Calculated properties

[rVV10] tantalum disulfide (TaS₂) (R3̄m), Nb substitutional on Ta, 1 in every 8 substituted: energy of substitution = 0.0 eV
[hybrid DFT (HSE06)] CuZn₃Ga(100) slab (Cmcm), 4.3 Å slab (remark: doubtful: it includes the strain energy of another functional's geometry): surface energy γ = 0.8 J/m²
[DFT (r2SCAN)] AgCuHgSiS₄(100) slab (I4̄), 13.8 Å slab: calculated bandgap energy = 0.0 eV
[hybrid DFT (HSE06)] YNi₂Zn₄, (100) slab, film thickness ~10 Å, plane indexed on the ordered lattice, Ag replacing the outermost Zn atoms: D(E) averaged from about 0.2 eV below to about 0.2 eV above EF = 0.543 states/eV per atom